## decomposition of adsorbed Al(CH$_{3}$)$_{3}$ to adsorbed Al(CH$_{3}$)$_{2}$ and adsorbed CH$_{3}$ on the Rh(100) surface
harmonic transition-state theory on r2SCAN+rVV10//rev-vdW-DF2 results
remark: the same calculation in rev-vdW-DF2 missed its lab check on barriers; it probably has a faster way to split
log10 of the reverse reaction rate per site in s⁻¹ at unit coverages and 300 °C: 9.9
log10 of the reactive uptake coefficient per gas-surface collision at T = 300 °C: 0.0